Computed values

a-ZrO2/a-SiO2 stack, O atom (bonded to 1 H at 0.96 Å, 1 Si at 1.67 Å and 1 Zr at 2.28 Å; bonded to the added H; 1.6 Å into the amorphous SiO2 from the interface) at interstitial H (charge +1; 2.0 Å into the amorphous SiO2 from the interface) in a stack by r2SCAN ΔSCF on HSE06 geometries (remark: atoms' shifts narrowly missed their lab check; one small model of the interface; not converged with the cell's size) => core-level O 1s binding-energy shift (relative to the same atom without the defect) 3.46 eV